{"compound": "MgBeZn2O4", "space_group": "I-42m", "method": "SevenNet-l3i5 (machine-learned potential)", "G_VRH [GPa]": 55.32, "VRH-averaged elastic modulus E [GPa]": 146.8, "single-crystal elastic constant C11 [GPa]": 186.2, "single-crystal elastic constant C12 [GPa]": 118.2, "single-crystal elastic constant C13 [GPa]": 123.2, "single-crystal elastic constant C33 [GPa]": 174.1}
{"compound": "Ga₂ZnV", "space_group": "P4/mmm", "method": "AM05", "E_f [eV/atom]": -0.14}
{"compound": "ordered BaSe₀.₂₅Te₀.₇₅", "space_group": "Pmmm", "system": "under biaxial strain of -2.4% in the (001) plane, other dimensions fixed", "method": "DFT (PBEsol)", "static dielectric constant": 13.0}
{"compound": "Ni₃PtSr₂", "space_group": "R3̄m", "method": "hybrid DFT (HSE06)", "E_f [eV/atom]": -0.20}